First-principles data

formula & symmetry & system & theory & work function Φ [eV] \\
\hline
Cu2GeS2Te & Imm2 & (100) surface, 5.9 Å film & HLE16 & 6.73 \\
tin telluride Sn$_{2}$Te$_{3}$ & R$\bar{3}$m, #166 & free-standing 2D crystal, 1 layer & LDA & 5.01 \\